Calculated properties

Formula & Symmetry & Theory & Lowest zone-center optical phonon frequency (negative if imaginary) [1/cm] \\
\hline
hexagonal Au1 Ga1 U1 & No. 194 & DFT (r2SCAN) & 77.36 \\